Simulation summary

| Formula | Space group | Case | Method | Remark | Result |
|---|---|---|---|---|---|
| YbZnS2 | No. 166 | external pressure of 6 GPa | DFT (PBE) | 4f levels left out | directional harmonic mean hole mass ⟨1/mh*⟩⁻¹ 0.637 m_e |
| ordered Cd0.5Zn0.5Te | No. 156 | under uniaxial strain of -2% in the [11-20] direction | DFT (PBE) | - | me* 0.06 m_e |
| PbHgS2 | No. 166 | - | DFT (PBE) | - | calculated density 8.103 g/cm³; mean nearest-neighbor separation 2.858 Å; a-axis length 4.116 Å; lattice parameter c 19.77 Å; ⟨d⟩ from the Hg site to its 6 NNs 2.822 Å |
| LaSi2 | No. 191 | - | DFT (PBE) | doubtful: differences from other cells or methods may come from unequal k-meshes, smearings or other settings | lowest zone-centre optic mode frequency (negative when imaginary) 84.49 cm⁻¹ |